We ran r²SCAN on H_i in a-InGaSnZnO (In:Ga:Sn:Zn = 2:1:1:2) (charge -1, with H bonded to In at 1.75 Å, Zn at 1.77 Å, Sn at 2.24 Å, and 2.31 Å from the nearest O) (remark: a learned potential made the glass; this method's wavenumbers just missed their lab check) and found that its highest harmonic wavenumber of H is 1782 cm^-1 and its Bader charge of H is -0.42 e.

We ran r²SCAN on an O atom (bonded to 1 In and 3 Ga; to 3 Ga without the defect; 3.33 Å from the defect) at an O vacancy (charge +2; the missing O was bonded to 3 Ga; nearest metals Ga at 1.8 Å, Ga at 2.3 Å, Ga at 2.4 Å, Ga at 2.5 Å and In at 3.5 Å) in amorphous InGaO_x (In/Ga = 1/5) (remark: such values missed their lab check; a learned potential made the glass) and found that its ¹⁷O C_Q is 2.45 MHz and its EFG asymmetry parameter η is 0.77.